crystal  system  functional  remark  average initial-state O 1s core-level binding energy shift relative to the same atoms in the defect-free structure [eV]
amorphous InGaZnO4 with a low mass density of 4.75 g cm⁻³  11 non-hydroxyl O atoms (those within 4 Å of the defect) at interstitial H (charge -1; as a hydroxyl; nearest metals Ga at 2.3 Å, Zn at 2.5 Å, Ga at 2.7 Å, Ga at 2.8 Å and Zn at 3.0 Å)  r2SCAN meta-GGA  not checked against measurements; a learned potential made the glass; it may ionize in a larger cell; metals trap two of the electrons, and in HSE06 such forms are almost never as stable as charge +1; includes a lasting rearrangement of the glass; without the cell's charged background, about 0.2 eV higher per unit of positive charge  -0.18